1. adsorbed layer of OH on Si-terminated CoSi$_{2}$(111), surface cell area 1.12 nm²: rev-vdW-DF2 (remark: the surface itself rearranges) work function at a coverage of 13.5 per nm² 4.57 eV, Δq$_{Bader}$ per adsorbate (mean, negative for electron gain) at 13.5 nm⁻² -0.79 e
2. adlayer of atomic Si on Si-terminated MnP-type RhSi(011) (axes b < a < c), surface cell area 1.58 nm²: rev-vdW-DF2 work function at a coverage of 0.6 per nm² 4.81 eV, Δq$_{Bader}$ per adsorbate (mean, negative for electron gain) at 0.6 nm⁻² 0.33 e, work function at a coverage of 2.5 per nm² 4.70 eV, Δq$_{Bader}$ per adsorbate (mean, negative for electron gain) at 2.5 nm⁻² 0.32 e, work function at a coverage of 7.6 per nm² 4.80 eV, Δq$_{Bader}$ per adsorbate (mean, negative for electron gain) at 7.6 nm⁻² 0.20 e
3. Al (space group Fm-3m), free-standing [100] nanowire (d = 1.51 nm), 45 atoms per unit cell: PBEsol on rescaled r2SCAN geometries (remark: this method missed its lab check on elements' work functions) work function 4.18 eV
4. F adlayer on the Si-terminated Mo$_{5}$Si$_{3}$(110) surface, surface cell area 1.01 nm²: rev-vdW-DF2 (remark: the surface itself rearranges; at best metastable in rev-vdW-DF2) work function at a coverage of 15.9 per nm² 7.07 eV, Δq$_{Bader}$ per adsorbate (mean, negative for electron gain) at 15.9 nm⁻² -0.79 e
5. TiN (space group Fm-3m), suspended (100)-oriented film, 4.02 nm in thickness,, 19-layer slab: RPBE on rescaled r2SCAN geometries (remark: this method missed its lab check on elements' work functions) work function 2.76 eV
6. RuAl (space group Pm-3m), free-standing [100] nanowire (d = 0.48 nm), 4 atoms/cell, cell formula Al$_{2}$Ru$_{2}$: PBEsol on rescaled r2SCAN geometries (remark: this method missed its lab check on elements' work functions) work function 4.02 eV
7. Mo(100) substrate with a pseudomorphic W coating, 2 ML: r2SCAN+rVV10 (remark: the slab's magnetism may be an artefact) work function 4.23 eV, shortest distance between the first layer and substrate Mo atoms 2.76 Å, atoms-in-molecules (AIM) charge per atom of the first layer 0.06 e, absolute value of the Hirshfeld-projected spin moment per atom, top layer 0.08 Bohr magnetons, top-layer d-band center, ε$_{d}$ − E$_{F}$ 0.24 eV
8. Al(111) substrate with a pseudomorphic Pd coating, 2 ML: r2SCAN+rVV10 work function 5.37 eV, shortest distance between the first layer and substrate Al atoms 2.50 Å, absolute value of the Hirshfeld-projected spin moment per atom, top layer 0.00 Bohr magnetons, top-layer d-band center, ε$_{d}$ − E$_{F}$ -1.63 eV
9. Ru (space group P63/mmc), free-standing 1.22 nm thick (11-20) film, 9 atomic layers: RPBE on rescaled r2SCAN geometries (remark: this method missed its lab check on elements' work functions) work function 4.21 eV
10. epitaxial Ru film lattice-matched in plane to bare Ta-terminated θ-TaN(0001), 3 ML: r2SCAN+rVV10 (remark: the slab's magnetism may be an artefact) work function 4.77 eV, shortest distance between the first layer and substrate Ta atoms 2.79 Å, atoms-in-molecules (AIM) charge per atom of the first layer -0.44 e, absolute value of the Hirshfeld-projected spin moment per atom, top layer 0.00 Bohr magnetons, top-layer d-band center, ε$_{d}$ − E$_{F}$ -1.47 eV
11. Ir(111) surface carrying 15.7 adsorbed sulfur atoms per nm², with no termination before adsorption, 0.76 nm² surface cell: rev-vdW-DF2//r2SCAN+rVV10 (remark: a rebuilt layer, which a real surface needn't reach; r2SCAN+rVV10 missed its lab check on level shifts) work function 5.52 eV, modification-induced work function change, ΔΦ -0.25 eV
12. Cu(100) surface carrying 15.8 adsorbed bromine atoms per nm², with no termination before adsorption, 1.01 nm² surface cell: RPBE//r2SCAN+rVV10 (remark: a rebuilt layer, which a real surface needn't reach; r2SCAN+rVV10 missed its lab check on level shifts) work function 5.23 eV, modification-induced work function change, ΔΦ 0.89 eV
13. an adlayer of NH on Si-terminated NbSi2(10-12), 1.53 nm² cell: rev-vdW-DF2 work function at a coverage of 0.7 per nm² 4.81 eV, Δq$_{Bader}$ per adsorbate (mean, negative for electron gain) at 0.7 nm⁻² -1.26 e
14. atomic Cl adlayer on Co/Si-terminated CoSi(100), surface cell area 1.17 nm²: rev-vdW-DF2 work function at a coverage of 6.0 per nm² 5.87 eV, Δq$_{Bader}$ per adsorbate (mean, negative for electron gain) at 6.0 nm⁻² -0.60 e, work function at a coverage of 6.8 per nm² 6.11 eV, Δq$_{Bader}$ per adsorbate (mean, negative for electron gain) at 6.8 nm⁻² -0.57 e
15. coherent epitaxial Os layer on a one-monolayer-thick MoS$_{2}$ sheet, 2 ML: r2SCAN+rVV10 work function 4.96 eV, shortest distance between the first layer and substrate S atoms 2.31 Å, atoms-in-molecules (AIM) charge per atom of the first layer 0.20 e, absolute value of the Hirshfeld-projected spin moment per atom, top layer 0.00 Bohr magnetons, top-layer d-band center, ε$_{d}$ − E$_{F}$ -1.58 eV
16. an adlayer of atomic Cl on Al/Ir-terminated IrAl(110), 1.02 nm² cell: rev-vdW-DF2 work function at a coverage of 8.8 per nm² 6.16 eV, Δq$_{Bader}$ per adsorbate (mean, negative for electron gain) at 8.8 nm⁻² -0.61 e, work function at a coverage of 11.7 per nm² 5.79 eV, Δq$_{Bader}$ per adsorbate (mean, negative for electron gain) at 11.7 nm⁻² -0.55 e
17. adsorbed layer of CH$_{3}$C on Al-terminated Al$_{3}$Ti(110), surface cell area 1.4 nm²: rev-vdW-DF2 work function at a coverage of 5.0 per nm² 3.84 eV
18. an adlayer of Cp on Si/Ti-terminated C54-TiSi2(131) (axes a < b < c), 1.11 nm² cell: rev-vdW-DF2 work function at a coverage of 0.9 per nm² 4.24 eV, Δq$_{Bader}$ per adsorbate (mean, negative for electron gain) at 0.9 nm⁻² -0.48 e, work function at a coverage of 1.8 per nm² 4.16 eV, Δq$_{Bader}$ per adsorbate (mean, negative for electron gain) at 1.8 nm⁻² -0.50 e, work function at a coverage of 2.7 per nm² 4.21 eV, Δq$_{Bader}$ per adsorbate (mean, negative for electron gain) at 2.7 nm⁻² -0.52 e
19. Co (space group P6$_{3}$/mmc), free-standing [2-1-10] nanowire (d = 1.27 nm), 30 atoms per unit cell: RPBE on rescaled PBEsol geometries (remark: this method missed its lab check on elements' work functions) work function 4.41 eV
20. one Al atom on free-standing graphene with a single C vacancy, at 2% biaxial tension, where it lands, in a periodic sheet of 71 atoms: r2SCAN+rVV10 electron work function at the surface on the atom's side 4.59 eV
21. Mo$_{2}$N (space group I4$_{1}$/amd), free-standing [100] nanowire (d = 0.57 nm), 9 atoms/cell, cell formula Mo$_{6}$N$_{3}$: RPBE on rescaled r2SCAN geometries (remark: this method missed its lab check on elements' work functions; partly reconstructed from the ideal cut; counted from a Fermi level inside its gap) work function 3.77 eV
22. CN* on Si-terminated PtSi(011) (axis setting b < a < c), surface cell area 1.58 nm²: rev-vdW-DF2 (remark: the surface itself rearranges; at best metastable in rev-vdW-DF2; a forced packing, past saturation; may be far too high, as forms that rebuild the surface were set aside) work function at a coverage of 11.4 per nm² 9.06 eV, Δq$_{Bader}$ per adsorbate (mean, negative for electron gain) at 11.4 nm⁻² -0.58 e
23. slab of Mo(110) with preadsorbed O (0.50 ML, 2×1 pattern, threefold hollow positions) and 14.3 F atoms subsequently adsorbed per nm², 1.12 nm² surface cell: r2SCAN+rVV10 (remark: a rebuilt layer, which a real surface needn't reach; this method missed its lab check on level shifts) work function 6.75 eV, modification-induced work function change, ΔΦ 1.58 eV
24. Pt(100) substrate with a pseudomorphic Au coating, 1 atomic layer: r2SCAN+rVV10 work function 5.36 eV, shortest distance between the first layer and substrate Pt atoms 2.86 Å, atoms-in-molecules (AIM) charge per atom of the first layer -0.01 e, absolute value of the Hirshfeld-projected spin moment per atom, top layer 0.00 Bohr magnetons, top-layer d-band center, ε$_{d}$ − E$_{F}$ -3.45 eV
25. pseudomorphic W on Rh(111), 3 monolayers: r2SCAN+rVV10 (remark: the slab's magnetism may be an artefact) work function 5.69 eV, shortest distance between the first layer and substrate Rh atoms 2.66 Å, atoms-in-molecules (AIM) charge per atom of the first layer 0.31 e, absolute value of the Hirshfeld-projected spin moment per atom, top layer 0.00 Bohr magnetons, top-layer d-band center, ε$_{d}$ − E$_{F}$ 0.17 eV
26. atomic H adlayer on the Si-terminated ZrSi$_{2}$(021) surface (c < a < b), surface cell area 0.92 nm²: rev-vdW-DF2 work function at a coverage of 8.7 per nm² 4.49 eV, Δq$_{Bader}$ per adsorbate (mean, negative for electron gain) at 8.7 nm⁻² -0.62 e, work function at a coverage of 13.1 per nm² 4.51 eV, Δq$_{Bader}$ per adsorbate (mean, negative for electron gain) at 13.1 nm⁻² -0.62 e, work function at a coverage of 17.5 per nm² 4.39 eV, Δq$_{Bader}$ per adsorbate (mean, negative for electron gain) at 17.5 nm⁻² -0.61 e
27. an adlayer of AlCl on Ni(111), 0.85 nm² cell: rev-vdW-DF2 work function at a coverage of 1.2 per nm² 5.59 eV, Δq$_{Bader}$ per adsorbate (mean, negative for electron gain) at 1.2 nm⁻² 1.00 e, work function at a coverage of 3.5 per nm² 4.66 eV, Δq$_{Bader}$ per adsorbate (mean, negative for electron gain) at 3.5 nm⁻² 0.96 e, work function at a coverage of 4.7 per nm² 4.95 eV, Δq$_{Bader}$ per adsorbate (mean, negative for electron gain) at 4.7 nm⁻² 0.98 e
28. free-standing pristine monolayer 1H-NbS2: rev-vdW-DF2 work function 6.26 eV
29. Os(0001) substrate with a pseudomorphic Rh coating, 1 atomic layer: r2SCAN+rVV10 work function 5.04 eV, shortest distance between the first layer and substrate Os atoms 2.64 Å, atoms-in-molecules (AIM) charge per atom of the first layer -0.11 e, absolute value of the Hirshfeld-projected spin moment per atom, top layer 0.38 Bohr magnetons, top-layer d-band center, ε$_{d}$ − E$_{F}$ -2.02 eV
30. Ta (space group Im-3m), free-standing 0.57 nm diameter [111] nanowire, 4 atoms per repeat: PBEsol on rescaled r2SCAN geometries (remark: this method missed its lab check on elements' work functions; partly reconstructed from the ideal cut) work function 3.94 eV
31. pseudomorphic Zn on monolayer WSe2, 3 monolayers: r2SCAN+rVV10 work function 4.44 eV, shortest distance between the first layer and substrate Se atoms 2.65 Å, atoms-in-molecules (AIM) charge per atom of the first layer 0.14 e, absolute value of the Hirshfeld-projected spin moment per atom, top layer 0.00 Bohr magnetons
32. an adlayer of atomic Cl on Al/Rh-terminated RhAl(110), 1.01 nm² cell: rev-vdW-DF2 work function at a coverage of 1.0 per nm² 5.06 eV, Δq$_{Bader}$ per adsorbate (mean, negative for electron gain) at 1.0 nm⁻² -0.65 e, work function at a coverage of 3.0 per nm² 5.12 eV, Δq$_{Bader}$ per adsorbate (mean, negative for electron gain) at 3.0 nm⁻² -0.65 e, work function at a coverage of 4.0 per nm² 5.12 eV, Δq$_{Bader}$ per adsorbate (mean, negative for electron gain) at 4.0 nm⁻² -0.64 e